According to PBEsol, CuAg3Cd2I8 (C2) has an Ag2CdI4–Cu2CdI4 mixing energy (I-42m endmembers as reference) of 1.164 meV/atom.